Cs2Ni(NO3)4 (space group P-1), (010) slab, terminated by O (out of 3 O) over N, 2 O (out of 3 O) and O by r2SCAN+U => moment within spheres of topmost atoms (Ni) 1.69 μB
Na3VF6 (space group P21/c), (001) slab, terminated by Na over F by r2SCAN+U => moment within spheres of topmost atoms (V) 1.51 μB
C15 GdAl2, (110) slab, terminated by half a plane of Al over GdAl by r2SCAN => moment within spheres of topmost atoms (Gd) 7.37 μB
double perovskite Sr2MnMoO6 (space group P21/c), (10-1) slab, terminated by O over O and O by r2SCAN+U => moment within spheres of topmost atoms (Mn) 3.89 μB
Y2ScCrS6 (space group P21/c), (111) slab, terminated by S over 3 S by r2SCAN => moment within spheres of topmost atoms (Cr) 2.65 μB
Gd2Si2O7 (space group P21/c), (10-1) slab, terminated by O over O, O and O by r2SCAN => moment within spheres of topmost atoms (Gd) 6.81 μB
Ti3O5 (space group C2/m), (20-1) surface, ending in O over Ti2O2 by r2SCAN+U => moment within spheres of topmost atoms (Ti) 0.59 μB
Rb2MnCl4 (space group I4/mmm), (110) surface, ending in half a plane of Cl over Rb2MnCl2 by r2SCAN+U+rVV10 => moment within spheres of topmost atoms (Mn) 4.36 μB
CuNiF5 (space group P-1), (001) slab, terminated by half a plane of NiF over F by r2SCAN => moment within spheres of topmost atoms (Ni) 1.65 μB, moment within spheres of topmost atoms (Cu) 0.16 μB
double perovskite Ba2NiWO6, (111) slab, terminated by half a plane of Ni over BaO3 by r2SCAN+U => moment within spheres of topmost atoms (Ni) 1.50 μB
BaIrO3 (space group C2/c), (001) surface, ending in half a plane of Ir over O by r2SCAN => moment within spheres of topmost atoms (Ir) 0.01 μB
Ba2FeNi2N2 (space group Cmce), (001) slab, terminated by half a plane of Fe over Ba by r2SCAN => moment within spheres of topmost atoms (Fe) 2.68 μB, moment within spheres of topmost atoms (Ni) 0.43 μB